We ran r2SCAN meta-GGA on an O atom (bonded to 2 In and 1 Ga; 3.62 Å from the defect) at interstitial H (charge -1; as H on metal; nearest metals In at 1.9 Å, In at 1.9 Å, In at 2.4 Å, In at 3.1 Å and In at 3.2 Å) in amorphous indium-gallium oxide (3:1 In:Ga) (remark: such values missed their lab check; a learned potential made the glass; usually not the lowest form at this charge) and found that its electric quadrupole coupling constant C_Q of the O-17 nucleus is 5.02 MHz and its EFG asymmetry parameter η is 0.71. When an O atom (bonded to 4 Zn; 2.84 Å from the defect) at an O vacancy holding one H (charge -1; as H on metal; the missing O was bonded to 4 Zn; nearest metals Zn at 1.7 Å, Zn at 1.8 Å, Zn at 1.9 Å, Zn at 2.1 Å and Zn at 3.2 Å) in amorphous In-Zn oxide (In:Zn = 1:5) is calculated with LAK on r²SCAN geometries (remark: such values missed their lab check; a learned potential made the glass; it may ionize in a larger cell; metals trap two of the electrons, and in HSE06 such forms are almost never as stable as charge +1), the electric quadrupole coupling constant C_Q of the O-17 nucleus is -2.97 MHz. When an O atom (bonded to 1 In, 1 Ga and 2 Zn; 3.28 Å from the defect) at an O vacancy with one H 2.1 Å away (charge -1; as H on metal; the missing O was bonded to 1 Ga and 3 Zn; the metals nearest to the vacant site are Ga at 1.5 Å, Zn at 1.7 Å, Zn at 1.8 Å, Zn at 2.0 Å and Zn at 3.3 Å) in In-Ga-Zn oxide (amorphous, 1:1:2 metal atomic ratio) is calculated with LAK on r²SCAN geometries (remark: such values missed their lab check; a learned potential made the glass; it may ionize in a larger cell; metals trap two of the electrons, and in HSE06 such forms are almost never as stable as charge +1), the electric quadrupole coupling constant C_Q of the O-17 nucleus is 2.51 MHz. We ran LAK on r²SCAN geometries on an O atom (bonded to 1 In, 1 Ga and 2 Zn; 3.11 Å from the defect) at an O vacancy (charge +2; the missing O was bonded to 2 In, 1 Ga and 1 Zn; nearest metals Zn at 2.2 Å, Ga at 2.3 Å, In at 2.5 Å, In at 2.5 Å and Ga at 3.2 Å) in In-Ga-Zn oxide (amorphous, 4:1:1 metal atomic ratio) (remark: such values missed their lab check; a learned potential made the glass; includes a lasting rearrangement of the glass; the sign means little, as η is near 1) and found that its electric quadrupole coupling constant C_Q of the O-17 nucleus is -2.78 MHz. When an O atom (bonded to 3 In and 1 Ga at 2.03 to 2.21 Å) in amorphous indium-gallium oxide (2:1 In:Ga) (defect-free quenched configuration #5) is calculated with r2SCAN meta-GGA (remark: such values missed their lab check; a learned potential made the glass), the electric quadrupole coupling constant C_Q of the O-17 nucleus is -1.71 MHz and the EFG asymmetry parameter η is 0.55. We ran r2SCAN meta-GGA on an O atom (bonded to 3 Ga at 1.85 to 1.95 Å) in amorphous indium-gallium oxide (1:2 In:Ga) (defect-free quenched configuration #3) (remark: such values missed their lab check; a learned potential made the glass) and found that its electric quadrupole coupling constant C_Q of the O-17 nucleus is 6.00 MHz and its EFG asymmetry parameter η is 0.22. When an O atom (bonded to 1 In and 2 Ga; to 2 In and 2 Ga without the defect; 3.36 Å from the defect) at an O vacancy (charge +2; the missing O was bonded to 2 In and 2 Ga; nearest metals Ga at 2.2 Å, In at 2.4 Å, In at 2.5 Å, Ga at 3.0 Å and Ga at 3.3 Å) in In-Ga-Zn oxide (amorphous, 2:3:1 metal atomic ratio) is calculated with LAK on r²SCAN geometries (remark: such values missed their lab check; a learned potential made the glass), the electric quadrupole coupling constant C_Q of the O-17 nucleus is -2.52 MHz. We ran r2SCAN meta-GGA on an O atom (bonded to 2 In and 1 Zn; 3.02 Å from the defect) at interstitial H (charge -1; as H on metal; nearest metals Zn at 1.6 Å, Ga at 2.9 Å, In at 3.0 Å, Zn at 3.0 Å and In at 3.5 Å) in In-Ga-Zn oxide (amorphous, 2:1:2 metal atomic ratio) (remark: such values missed their lab check; a learned potential made the glass; usually not the lowest form at this charge) and found that its electric quadrupole coupling constant C_Q of the O-17 nucleus is 4.37 MHz and its EFG asymmetry parameter η is 0.64. We ran r2SCAN meta-GGA on an O atom (bonded to 4 Ga; 3.04 Å from the defect) at interstitial H (charge +1; as a hydroxyl; nearest metals Ga at 2.4 Å, Ga at 2.5 Å, Ga at 2.5 Å, Ga at 2.6 Å and Ga at 3.0 Å) in amorphous Ga2O3 (remark: such values missed their lab check; a learned potential made the glass) and found that its electric quadrupole coupling constant C_Q of the O-17 nucleus is -3.68 MHz and its EFG asymmetry parameter η is 0.65. We ran HSE06 on r²SCAN geometries on an O atom (bonded to 3 Ga at 1.90 to 1.91 Å) in amorphous Ga-Zn oxide (Ga:Zn = 5:1) (defect-free, quenched sample 3) (remark: such values missed their lab check; a learned potential made the glass) and found that its electric quadrupole coupling constant C_Q of the O-17 nucleus is 5.43 MHz. We ran r2SCAN meta-GGA on an O atom (neighbours Ga at 1.86 Å (which has 4 O), Ga at 1.90 Å (5 O), Zn at 1.96 Å (4 O); 3.1 Å from the defect) at an O vacancy holding two H (charge 0; as two H on metals; the missing O was bonded to 4 Zn; nearest metals Zn at 1.6 Å, Zn at 1.8 Å, Zn at 2.3 Å, Zn at 2.6 Å and Zn at 3.4 Å) in amorphous gallium-zinc oxide (1:2 Ga:Zn) (remark: such values missed their lab check; a learned potential made the glass) and found that its electric quadrupole coupling constant C_Q of the O-17 nucleus is 2.88 MHz and its EFG asymmetry parameter η is 0.45. We ran HSE06 on r²SCAN geometries on an O atom (bonded to 1 Ga and 2 Zn at 1.81 to 2.00 Å) in amorphous gallium-zinc oxide (1:5 Ga:Zn) (defect-free quenched configuration #5) (remark: such values missed their lab check; a learned potential made the glass; the sign means little, as η is near 1) and found that its electric quadrupole coupling constant C_Q of the O-17 nucleus is -4.06 MHz. When an O atom (bonded to 2 In and 1 Ga; 3.96 Å from the defect) at an O vacancy with one H 2.9 Å away (charge -1; as H on metal; the missing O was bonded to 2 In, 1 Ga and 1 Zn; the metals nearest to the vacant site are In at 1.4 Å, Ga at 1.7 Å, In at 2.5 Å, Zn at 2.5 Å and In at 3.6 Å) in amorphous In-Ga-Zn oxide (In:Ga:Zn = 3:1:1) is calculated with HSE06 on r²SCAN geometries (remark: such values missed their lab check; a learned potential made the glass; metals trap two of the electrons, and in HSE06 such forms are almost never as stable as charge +1), the electric quadrupole coupling constant C_Q of the O-17 nucleus is 5.43 MHz. When an O atom (bonded to 2 Ga and 1 Zn; 3.94 Å from the defect) at an O vacancy with one H 2.6 Å away (charge -1; as H on metal; the missing O was bonded to 3 Ga; the metals nearest to the vacant site are Ga at 1.4 Å, Ga at 1.6 Å, Ga at 2.2 Å, Ga at 3.4 Å and Zn at 3.4 Å) in amorphous gallium-zinc oxide (2:1 Ga:Zn) is calculated with r2SCAN meta-GGA (remark: such values missed their lab check; a learned potential made the glass; metals trap two of the electrons; the sign means little, as η is near 1), the electric quadrupole coupling constant C_Q of the O-17 nucleus is 4.04 MHz and the EFG asymmetry parameter η is 0.96. When an O atom (bonded to 3 In at 2.03 to 2.12 Å) in amorphous In2O3 (defect-free quenched configuration #6) is calculated with r2SCAN meta-GGA (remark: such values missed their lab check; a learned potential made the glass), the electric quadrupole coupling constant C_Q of the O-17 nucleus is 5.60 MHz and the EFG asymmetry parameter η is 0.18. When an O atom (bonded to 2 In and 2 Zn; 3.24 Å from the defect) at an O vacancy with one H 2.5 Å away (charge -1; as H on metal; the missing O was bonded to 1 In and 3 Zn; the metals nearest to the vacant site are Zn at 1.5 Å, Zn at 1.7 Å, In at 2.1 Å, Zn at 2.1 Å and Zn at 3.1 Å) in amorphous indium-zinc oxide (1:3 In:Zn) is calculated with LAK on r²SCAN geometries (remark: such values missed their lab check; a learned potential made the glass; it may ionize in a larger cell; metals trap two of the electrons, and in HSE06 such forms are almost never as stable as charge +1), the electric quadrupole coupling constant C_Q of the O-17 nucleus is -2.71 MHz. We ran LAK on r²SCAN geometries on an O atom (bonded to 2 Ga and 1 Zn; 3.28 Å from the defect) at an O vacancy with one H 2.2 Å away (charge -1; as H on metal; the missing O was bonded to 2 Ga and 2 Zn; the metals nearest to the vacant site are Ga at 1.4 Å, Ga at 1.6 Å, Zn at 2.1 Å, Zn at 2.6 Å and Zn at 2.7 Å) in amorphous gallium-zinc oxide (1:1 Ga:Zn) (remark: such values missed their lab check; a learned potential made the glass; metals trap two of the electrons) and found that its electric quadrupole coupling constant C_Q of the O-17 nucleus is 4.68 MHz. When an O atom (bonded to 1 In, 1 Ga and 1 Zn; 3.78 Å from the defect) at interstitial H (charge -1; as H on metal; nearest metals In at 1.8 Å, Ga at 2.5 Å, Zn at 2.7 Å, In at 3.0 Å and Ga at 3.1 Å) in In-Ga-Zn oxide (amorphous, 3:2:1 metal atomic ratio) is calculated with LAK on r²SCAN geometries (remark: such values missed their lab check; a learned potential made the glass; usually not the lowest form at this charge; the sign means little, as η is near 1), the electric quadrupole coupling constant C_Q of the O-17 nucleus is 4.87 MHz. We ran LAK on r²SCAN geometries on an O atom (bonded to 4 In; 2.99 Å from the defect) (the lower in coupling of 2 such) at an O vacancy with one H 2.8 Å away (charge -1; as H on metal; the missing O was bonded to 2 In and 1 Zn; the metals nearest to the vacant site are In at 1.8 Å, Zn at 1.9 Å, In at 2.5 Å, Zn at 2.7 Å and In at 3.6 Å) in amorphous indium-zinc oxide (5:1 In:Zn) (remark: such values missed their lab check; a learned potential made the glass; it may ionize in a larger cell; metals trap two of the electrons, and in HSE06 such forms are almost never as stable as charge +1) and found that its electric quadrupole coupling constant C_Q of the O-17 nucleus is -1.69 MHz. We ran LAK on r²SCAN geometries on an O atom (bonded to 4 In; 3.41 Å from the defect) at an O vacancy holding two H (charge 0; as two H on metals; the missing O was bonded to 1 In and 2 Zn; nearest metals Zn at 2.0 Å, In at 2.1 Å, Zn at 2.3 Å, In at 3.4 Å and In at 3.4 Å) in amorphous indium-zinc oxide (2:1 In:Zn) (remark: such values missed their lab check; a learned potential made the glass; the sign means little, as η is near 1) and found that its electric quadrupole coupling constant C_Q of the O-17 nucleus is -2.35 MHz. When an O atom (bonded to 2 In and 2 Zn; 3.32 Å from the defect) at an O vacancy (charge +2; the missing O was bonded to 3 In and 1 Ga; nearest metals In at 2.0 Å, In at 2.2 Å, Ga at 2.4 Å, In at 2.8 Å and Zn at 3.6 Å) in amorphous InGaZnO4 of low density (4.75 g/cm³) is calculated with r2SCAN meta-GGA (remark: such values missed their lab check; a learned potential made the glass; includes a lasting rearrangement of the glass), the electric quadrupole coupling constant C_Q of the O-17 nucleus is -1.44 MHz and the EFG asymmetry parameter η is 0.38. We ran LAK on r²SCAN geometries on an O atom (bonded to 1 In, 1 Ga and 2 Zn; 3.93 Å from the defect) at interstitial H (charge -1; as a hydroxyl; nearest metals Ga at 2.3 Å, Zn at 2.4 Å, In at 2.7 Å, Zn at 2.8 Å and In at 2.9 Å) in In-Ga-Zn oxide (amorphous, 5:1:3 metal atomic ratio) (remark: such values missed their lab check; a learned potential made the glass; it may ionize in a larger cell; metals trap two of the electrons, and in HSE06 such forms are almost never as stable as charge +1; includes a lasting rearrangement of the glass) and found that its electric quadrupole coupling constant C_Q of the O-17 nucleus is -1.46 MHz. When an O atom (bonded to 1 In, 1 Ga and 2 Zn at 1.90 to 2.24 Å) in In-Ga-Zn oxide (amorphous, 1:3:6 metal atomic ratio) (defect-free quenched configuration #8) is calculated with HSE06 on r²SCAN geometries (remark: such values missed their lab check; a learned potential made the glass; the sign means little, as η is near 1), the electric quadrupole coupling constant C_Q of the O-17 nucleus is 4.67 MHz. When an O atom (bonded to 3 Ga; 3.78 Å from the defect) at an O vacancy holding two H (charge 0; as two H on metals; the missing O was bonded to 3 Ga and 1 Zn; nearest metals Ga at 1.7 Å, Ga at 2.0 Å, Ga at 2.4 Å, Zn at 2.7 Å and Ga at 3.5 Å) in In-Ga-Zn oxide (amorphous, 1:4:1 metal atomic ratio) is calculated with HSE06 on r²SCAN geometries (remark: such values missed their lab check; a learned potential made the glass), the electric quadrupole coupling constant C_Q of the O-17 nucleus is 6.16 MHz. We ran LAK on r²SCAN geometries on an O atom (bonded to 3 In and 1 Zn; 3.41 Å from the defect) at an O vacancy (charge 0; the missing O was bonded to 4 Zn; nearest metals Zn at 1.6 Å, Zn at 1.7 Å, Zn at 1.8 Å, Zn at 2.4 Å and Zn at 3.4 Å) in amorphous indium-zinc oxide (1:2 In:Zn) (remark: such values missed their lab check; a learned potential made the glass) and found that its electric quadrupole coupling constant C_Q of the O-17 nucleus is -1.64 MHz. When an O atom (bonded to 2 In and 2 Zn at 1.90 to 2.22 Å) in In-Ga-Zn oxide (amorphous, 1:2:1 metal atomic ratio) (defect-free quenched configuration #5) is calculated with r2SCAN meta-GGA (remark: such values missed their lab check; a learned potential made the glass; the sign means little, as η is near 1), the electric quadrupole coupling constant C_Q of the O-17 nucleus is -1.30 MHz and the EFG asymmetry parameter η is 0.94. When an O atom (bonded to 3 Ga at 1.82 to 1.88 Å) (the lower in coupling of 2 such) in amorphous indium-gallium oxide (1:5 In:Ga) (defect-free quenched configuration #4) is calculated with r2SCAN meta-GGA (remark: such values missed their lab check; a learned potential made the glass), the electric quadrupole coupling constant C_Q of the O-17 nucleus is 4.25 MHz and the EFG asymmetry parameter η is 0.18. We ran LAK on r²SCAN geometries on an O atom (bonded to 2 In and 2 Zn; 3.48 Å from the defect) at interstitial H (charge -1; as a hydroxyl; nearest metals Zn at 2.4 Å, Zn at 2.4 Å, Zn at 2.4 Å, Ga at 2.6 Å and In at 2.7 Å) in In-Ga-Zn oxide (amorphous, 5:1:6 metal atomic ratio) (remark: such values missed their lab check; a learned potential made the glass; it may ionize in a larger cell; metals trap two of the electrons, and in HSE06 such forms are almost never as stable as charge +1; includes a lasting rearrangement of the glass; the sign means little, as η is near 1) and found that its electric quadrupole coupling constant C_Q of the O-17 nucleus is -0.81 MHz. We ran LAK on r²SCAN geometries on an O atom (bonded to 3 In; 2.84 Å from the defect) at an O vacancy holding two H (charge 0; as two H on metals; the missing O was bonded to 3 In and 1 Zn; nearest metals Zn at 1.9 Å, In at 2.1 Å, In at 2.2 Å, In at 2.8 Å and In at 3.0 Å) in amorphous indium-zinc oxide (1:1 In:Zn) (remark: such values missed their lab check; a learned potential made the glass) and found that its electric quadrupole coupling constant C_Q of the O-17 nucleus is 3.34 MHz. When an O atom (bonded to 1 In and 2 Ga; 3.16 Å from the defect) at interstitial H (charge +1; as a hydroxyl; nearest metals In at 2.4 Å, Ga at 2.4 Å, Ga at 2.5 Å, In at 2.6 Å and In at 3.8 Å) in amorphous indium-gallium oxide (1:1 In:Ga) is calculated with r2SCAN meta-GGA (remark: such values missed their lab check; a learned potential made the glass), the electric quadrupole coupling constant C_Q of the O-17 nucleus is 3.77 MHz and the EFG asymmetry parameter η is 0.70.